First-principles data

Formula & Space group & Case & Functional & Remark & Extrinsic diffusion activation energy (fixed vacancy concentration) [eV] \\
\hline
hexagonal TaN & No. 189 & vacancy-assisted scandium migration, occupying the Ta lattice site, associated with a missing Ta atom & optB86b-vdW on r2SCAN geometries & the same calculation in r2SCAN missed its lab check; may not be converged with the cell's size & 4.18 \\
cubic TaC & No. 225 & vacancy-assisted yttrium migration, occupying the Ta lattice site, associated with a missing Ta atom & optB86b-vdW on r2SCAN geometries & the same calculation in r2SCAN missed its lab check & 5.50 \\
tetragonal Ru$_2$Al$_3$ & No. 139 & vacancy-assisted silver migration, occupying the Al lattice site, associated with a missing Al atom & r2SCAN & this method missed its lab check; an upper bound & 0.90 \\
V2N & P-31m & Cr migration by the vacancy mechanism, on V's site, paired with a vacancy of V & r2SCAN & this method missed its lab check & 2.25 \\
orthorhombic Mo$_2$C & No. 60 & vacancy-assisted potassium migration, Mo-site substitution plus Mo vacancy, a < c < b cell convention & optB86b-vdW on r2SCAN geometries & the same calculation in r2SCAN missed its lab check & 2.15 \\
CuAl2 & I4/mcm & Sb migration by the vacancy mechanism, on Al's site, paired with a vacancy of Al & r2SCAN & this method missed its lab check; an upper bound & 0.46 \\
cubic ScAl & No. 221 & vacancy-assisted rhenium migration, starting from an Re_Sc–V_Sc pair, whose minimum-energy arrangement puts Re on the Al sublattice & PBEsol on r2SCAN geometries & the same calculation in r2SCAN missed its lab check & 1.21 \\
NbN & P-6m2 & Ag migration by the vacancy mechanism, on N's site, paired with a vacancy of N & PBEsol on r2SCAN geometries & the same calculation in r2SCAN missed its lab check; an upper bound & 2.01 \\